DFT (r2SCAN) gives Zr9Ir7In14 (space group Fm-3m, cubic) a bulk modulus of 116 GPa.
DFT (r2SCAN) gives CaBi(BO3)2 (space group R-3, rhombohedral) a bulk modulus of 105 GPa.
DFT (r2SCAN) predicts that CoRuRh2 (space group P4/mmm) has a bulk modulus of 257 GPa.
DFT (r2SCAN) predicts that niobium monosulfide (space group I41md, tetragonal) has a bulk modulus of 189 GPa.
r2SCAN+rVV10 gives BaAg2GeSe4 (space group I222, orthorhombic) a bulk modulus of 41 GPa.
DFT (r2SCAN) gives antiperovskite MgCo3C (space group Pm-3m) a bulk modulus of 183 GPa.
DFT (r2SCAN) gives MgCdO2 (space group Pmmn) a bulk modulus of 155 GPa.
DFT (r2SCAN) predicts that Yb2Pd2Cd (space group P4/mbm, tetragonal) has a bulk modulus of 73 GPa.